| Compound | Case | Functional | Remark | Result |
|---|---|---|---|---|
| glassy Li/Ti-doped SiO2 (5 cation % Li and 5 cation % Ti) | - | r2SCAN+rVV10 | a learned potential made the glass | density ρ 2.281 g/cm³; elastic modulus 66.733 GPa; average cation coordination number 4.019; mean bond distance 1.651 angstrom; formation energy E_f -2.966 eV per atom |
| glassy Sc2O3 | P_{Sc}, avg. over sites | HSE06 | this method failed its lab check; a learned potential made the glass; only 3 of 6 sites gave a value | effective Hubbard U in charge state 0 2.55 eV |
| glassy (Hf0.18Ti0.07Te0.75)O2 | - | r2SCAN+rVV10 | a learned potential made the glass | Cahill-Pohl minimum thermal conductivity at room temperature 0.63 W m⁻¹ K⁻¹; Cahill–Pohl κ_min(T → ∞) 0.66 W m⁻¹ K⁻¹; longitudinal sound velocity 3.38 km s⁻¹; transverse acoustic velocity 1.97 km s⁻¹ |
| amorphous Zn56Sn34W10 oxide | - | r2SCAN+rVV10 | a learned potential made the glass | harmonic lattice specific heat CV at 500 K 0.474 J/g·K; harmonic lattice specific heat CV at 600 K 0.489 J/g·K |
| amorphous W78Ca22 | - | r2SCAN | a learned potential made the glass; the alloy has partly unmixed | harmonic lattice specific heat CV at 500 K 0.162 J/g·K; harmonic lattice specific heat CV at 600 K 0.162 J/g·K |
| amorphous Nb48Hf30Ta14Ti8 oxide | - | r2SCAN+rVV10 | a learned potential made the glass; this method failed its lab check; its conductivities tend to be low | Allen-Feldman thermal conductivity at room temperature 0.714 W m⁻¹ K⁻¹; thermal diffusivity a (T = 300 K) 0.323 mm²/s |
| glassy Si20.8Zr8Mg7.6O60.4N3.2 | - | r2SCAN+rVV10 | a learned potential made the glass; this method failed its lab check; its conductivities tend to be low | Allen-Feldman thermal conductivity at room temperature 0.883 W m⁻¹ K⁻¹; thermal diffusivity a (T = 300 K) 0.415 mm²/s |
| glassy tin-silicon-sulfur (10 at.% Sn, 5 at.% Si and 85 at.% S) | - | r2SCAN+rVV10 | a learned potential made the glass; this method failed its lab check; its conductivities tend to be low | Allen-Feldman thermal conductivity at room temperature 0.168 W m⁻¹ K⁻¹; thermal diffusivity a (T = 300 K) 0.123 mm²/s |
| glassy Si2N2O | Si_{O} | HSE06 | this method missed its lab check in oxides; a learned potential made the glass; often inside a band | site-to-site standard deviation of the vertical transition level (0 → -1) relative to the valence band maximum 0.52 eV |
| amorphous In38Hf29Zn23Sn10 oxide | - | r2SCAN+rVV10 | a learned potential made the glass | density ρ 7.396 g/cm³; elastic modulus 109.257 GPa; average cation coordination number 5.498; mean bond distance 2.097 angstrom; formation energy E_f -2.364 eV per atom |
| glassy Sn-Ga-W-O (cation ratio Sn:Ga:W = 63:27:10) | - | r2SCAN+rVV10 | a learned potential made the glass; this method failed its lab check; its conductivities tend to be low | vibrational thermal conductivity at 600 K in the Allen–Feldman model 0.888 W m⁻¹ K⁻¹ |
| glassy gallium-selenium (19 at.% Ga and 81 at.% Se) | - | r2SCAN+rVV10 | a learned potential made the glass; its conductivities tend to be high | Cahill-Pohl minimum thermal conductivity at room temperature 0.28 W m⁻¹ K⁻¹; Cahill–Pohl κ_min(T → ∞) 0.28 W m⁻¹ K⁻¹; longitudinal sound velocity 2.31 km s⁻¹; transverse acoustic velocity 1.25 km s⁻¹ |